compound & method & log10 of the direct Auger recombination coefficient for holes [cm⁶/s] \\
\hline
GaInSb2 structure under an imposed strain of +1.1% & golden rule with model ε(q) on k·p from HSE with spin-orbit coupling, exact exchange interpolated by composition & -26.12 \\
GaIn3As3Sb structure under an imposed strain of −1% & golden rule with model ε(q) on k·p from HSE with spin-orbit coupling, exact exchange interpolated by composition & -26.28 \\
GaIn3As4 structure under an imposed strain of −1.6% & golden rule with model ε(q) on k·p from HSE with spin-orbit coupling, exact exchange interpolated by composition & -27.48 \\
InSb structure under an imposed strain of −0.3% & golden rule with model ε(q) on k·p from HSE with spin-orbit coupling, exact exchange interpolated by composition & -26.20 \\